crystal, case, functional, remark, vibrational frequency in the harmonic approximation [cm⁻¹]
α-cristobalite SiO2(101) with a single-silanol density of 4.9 nm⁻², "band of the O-H stretch of weakly hydrogen-bonded OH bonded to Al and Si (one mode per cell) at the reacting site after the step O-SiMe3* + AlMe2(OiPr) → O-AlMe(OiPr)* + SiMe4 (earlier: SiMe3(NMe2) binds at O-H and loses NMe2 as HNMe2), supercell cross-section 1.6 nm²", PBEsol, such values missed their lab check in r2SCAN+rVV10; the product may have lower forms, 3425